First-principles data

bixbyite In2O3 [Ia-3], Cd on In's site, on the 24d site with 6 O neighbours at a mean 2.19 Å | DD-RSH-CAM (remark: this charge state isn't settled) | nearest-neighbour distance d_NN of Cd (neighbour: O), charge +1: 2.15 Å | off-center distance of the Cd dopant, charge state +1: 0.13 Å | nearest-neighbour distance d_NN of Cd (neighbour: O), charge -1: 2.23 Å | off-center distance of the Cd dopant, charge state -1: 0.02 Å